With PBEsol, we obtain for an ordered alloy with N substituting for 1 of 16 C atoms in carbon (Fd-3m) (C15N (R3m), uncharged cell, pure shear stress on (111) along [11-2], other stresses zero) (remark: not checked against measurements; may be of another magnetic state; the pure host may fail in another way; the cell distorts with no load, and only one orientation of that was followed; earlier instabilities weren't tested) a change in ideal shear strength relative to the pure host of -70.2 %.